DFT results

compound  space group  system  functional  remark  result
SnHf2S4Se2  P-3m1  tellurium incorporated on the selenium sublattice (Te_Se), 1 in 8  MACE-MPA-0 (machine-learned potential)  doubtful: it includes the strain energy of another functional's geometry  substitution energy 0.51 eV
Ca2IrPdZn  Imm2  (100) surface, 6.2 Å film  r²SCAN  -  surface energy 1.23 J/m²